Computed values

HSE06 predicts that a Si interstitial (Si_{i}) in zinc-blende BP in F-43m, #216 (charge state +2) (remark: from a small supercell, whose images affect the defect strongly; the force constants are rough) has a Si–B bond-stretching stiffness for each of the 4 B atoms closest to Si of 7.9 eV/Å² and a Si–P bond-stretching stiffness for each of the 6 P atoms closest to Si of 6.5 eV/Å².